DFT results

amorphous Si67Mg28Al5 oxide by r²SCAN+rVV10 (remark: a learned potential made the glass) → volumetric mass density 2.563 g/cm^3, Young's modulus of elasticity 86.2 GPa, mean cation coordination number 4.22, average bond length 1.760 Å, formation energy per atom -2.98 eV per atom